Computed values

V_Ga near the SiO2/Al0.25Ga0.75N interface on the polar faces of Al0.25Ga0.75N, 1.2 Å into the Al0.25Ga0.75N from interface 2, the N face, (000-1), of Al0.25Ga0.75N against SiO2, at a site bonded to 4 N
functional: HSE
remark: one site in one model; the defect moves or rebonds away from this site; not converged with the cell's size; an unsure charge correction; this method missed its lab check; includes rebonding
vertical charge transition level above the Al0.25Ga0.75N VBM (charge -2 → -3): 3.53 eV
Franck-Condon relaxation energy in charge state -3 after the vertical transition from -2: 1.25 eV
vertical charge transition level above the Al0.25Ga0.75N VBM (charge -3 → -2): 1.30 eV
Franck-Condon relaxation energy in charge state -2 after the vertical transition from -3: 0.98 eV
configuration-coordinate difference ΔQ between the -2 and -3 charge states: 3.1 amu^½ Å